Computed values

Task: estimate the PBE result for antimony incorporated on the tellurium sublattice in PbCdTe2 (R-3m, rhombohedral) (substituted fraction x = 1/14).
Answer: lattice constant a 4.483 Å, lattice constant c 21.89 Å, mean distance from the doped site to its 6 nearest neighbours 3.115 Å and change in volume per atom -0.553 %